The (100) surface of ScTi5N4 (C2/m) (ending in Ti over TiN) was studied in r2SCAN meta-GGA, where its work function Φ equals 3.39 eV.

the gamma-TiCu(101) surface (top layer Ti, then Ti) was studied in r2SCAN meta-GGA, where its work function Φ equals 3.68 eV.

The (10-110) surface of Zr5CN4 (R-3m) (ending in Zr5CN4 over Zr5CN4) was studied in r2SCAN meta-GGA, where its work function Φ equals 2.34 eV.

the Ag1 Mg3 Sr4(001) surface (P4/mmm, No. 123) (top layer Sr, then Ag) was studied in r2SCAN meta-GGA, where its work function Φ equals 2.86 eV.

the La1 Pd1 Tl1(10$\bar{1}$0) surface (P$\bar{6}$2m, No. 189) (top layer Tl, then Pd) was studied in r2SCAN meta-GGA, where its work function Φ equals 3.94 eV.

Within r2SCAN meta-GGA, the (110) surface of Nb3Al2C (P4132) (ending in 2 Nb over 2 Al) is found to have a work function Φ of 4.06 eV.

Within r2SCAN meta-GGA, the Cu1 La3(021) surface (Cmcm, No. 63) (top layer La, then LaCu) is found to have a work function Φ of 2.71 eV.

the Ga1 Pt5 Ti1(100) surface (P4/mmm, No. 123) (top layer Pt$_{3}$Ga, then TiPt$_{2}$) was studied in r2SCAN meta-GGA, where its work function Φ equals 5.12 eV.

The (010) surface of YNiIn2 (Cmcm) (ending in Y over 2 In) was studied in r2SCAN meta-GGA, where its work function Φ equals 3.23 eV.

the Mg2 Ni3 Rh1(01$\bar{1}$2) surface (R$\bar{3}$m, No. 166) (top layer a half-occupied layer of Ni, then Mg) was studied in r2SCAN meta-GGA, where its work function Φ equals 4.12 eV.

the Al1 C2 P1 V4(0001) surface (P$\bar{6}$m2, No. 187) (top layer Al, then V) was studied in r2SCAN meta-GGA, where its work function Φ equals 4.25 eV.

Within r2SCAN meta-GGA, the (011) surface of Hf3TiN2 (Amm2) (ending in Ti over N) is found to have a work function Φ of 3.20 eV.

Within r2SCAN meta-GGA, the (001) surface of Pt2PdAl (Fmmm) (ending in PtAl over PtPd) is found to have a work function Φ of 4.97 eV.

the NaCl-type yttrium monoselenide(111) surface (top layer Y, then Se) was studied in r2SCAN meta-GGA, where its work function Φ equals 3.77 eV.

Within r2SCAN meta-GGA, the B2 Rh3 Y1(10$\bar{1}$0) surface (P6/mmm, No. 191) (top layer B, then 2 Rh) is found to have a work function Φ of 5.27 eV.

the B2 C1 Co2 Tm1(001) surface (I4/mmm, No. 139) (top layer B, then 2 Co) was studied in r2SCAN meta-GGA, where its work function Φ equals 5.48 eV.

The (100) surface of YPd2Bi (Fm-3m) (ending in half a plane of Pd over YBi) was studied in r2SCAN meta-GGA, where its work function Φ equals 4.02 eV.

the C4 N1 Ti5(011) surface (Immm, No. 71) (top layer Ti, then C, Ti, C, Ti, C, Ti and C) was studied in r2SCAN meta-GGA, where its work function Φ equals 3.20 eV.

the O1 Sc3 Zn1(111) surface (Pm$\bar{3}$m, No. 221) (top layer O, then Sc$_{3}$Zn) was studied in r2SCAN meta-GGA, where its work function Φ equals 4.41 eV.

the Co2 Ge2 Y1(101) surface (I4/mmm, No. 139) (top layer Co, then Ge) was studied in r2SCAN meta-GGA, where its work function Φ equals 4.62 eV.

the Fe1 Ni7(100) surface (Fm$\bar{3}$m, No. 225) (top layer 4 Ni, then FeNi$_{3}$) was studied in r2SCAN meta-GGA, where its work function Φ equals 4.83 eV.

Within r2SCAN meta-GGA, the Mn3 O2 Sb2 Sr2(001) surface (I4/mmm, No. 139) (top layer Sb, then 2 Mn) is found to have a work function Φ of 5.64 eV.

The (10-1) surface of MgHf5N6 (C2/m) (ending in MgHf5N6 over MgHf5N6) was studied in r2SCAN meta-GGA, where its work function Φ equals 1.83 eV.

Within r2SCAN meta-GGA, the Ag2 In4 La3(010) surface (C2/m, No. 12) (top layer Ag2 In4 La3, then Ag2 In4 La3) is found to have a work function Φ of 3.66 eV.